r²SCAN gives the (112) surface of MnNi6Al (P4/mmm) a non-dissociative H2S adsorption energy with the r2SCAN functional of -0.72 eV.